Q: What does r²SCAN+rVV10 give for ScS(100) on CaGeN₂(110)?
A: The shortest distance across is 2.02 Å and the interface dipole is 0.45 eV.

Q: What does r²SCAN+rVV10 give for P6/mmm LaCu2(0001) on I4/mmm SrO2(001)?
A: The shortest distance across is 2.31 Å and the interface dipole is 0.29 eV.

Task: estimate the r²SCAN+rVV10 result for Zn(0001) on ZrSe₂(0001).
Answer: shortest distance across 2.65 Å and interface dipole -0.99 eV

Task: estimate the r²SCAN+rVV10 result for TiSi₂(010) (Fddd) on hexagonal CdSe(101̄0).
Answer: shortest distance across 2.61 Å and interface dipole -0.42 eV

Task: estimate the r²SCAN+rVV10 result for LiZn(111) on WO₃(001).
Answer: shortest distance across 1.87 Å and interface dipole -3.10 eV

Q: What does r²SCAN+rVV10 give for Ni₃Sn₄(001) on CuInSe₂(110)?
A: The shortest distance across is 2.41 Å and the interface dipole is -0.32 eV.

Task: estimate the r²SCAN+rVV10 result for Zr₂Ni(110) on La₂Si₂O₇(001).
Answer: shortest distance across 2.26 Å and interface dipole 0.43 eV

Q: What does r²SCAN+rVV10 give for Mo(100) on Zr₃GeO₈(001)?
A: The shortest distance across is 2.04 Å and the interface dipole is -0.61 eV.

Task: estimate the r²SCAN+rVV10 result for CoSn₂(101) on BaCu₂S₂(001).
Answer: shortest distance across 2.27 Å and interface dipole -0.42 eV

Task: estimate the r²SCAN+rVV10 result for HfTe₂(0001) on TeO₂(110).
Answer: shortest distance across 3.53 Å and interface dipole 0.01 eV

Task: estimate the r²SCAN+rVV10 result for R-3m Bi(0001) on R-3m Al4C3(0001).
Answer: shortest distance across 3.19 Å and interface dipole 0.23 eV

Q: What does r²SCAN+rVV10 give for Aem2 Ta3S2(010) on I41/amd Mg2NF(101)?
A: The shortest distance across is 2.61 Å and the interface dipole is 1.20 eV.

Task: estimate the r²SCAN+rVV10 result for PaN(110) on rhombohedral GeTe(112̄0).
Answer: shortest distance across 2.07 Å and interface dipole -2.12 eV

Task: estimate the r²SCAN+rVV10 result for Pm-3m LaSn3(110) on P3221 SiO2(01-11).
Answer: shortest distance across 2.22 Å and interface dipole -0.70 eV

Task: estimate the r²SCAN+rVV10 result for ThN(100) on BeO(101̄0).
Answer: shortest distance across 1.72 Å and interface dipole 0.12 eV

Q: What does r²SCAN+rVV10 give for Tb(0001) on SnO₂(100)?
A: The shortest distance across is 2.14 Å and the interface dipole is -2.37 eV.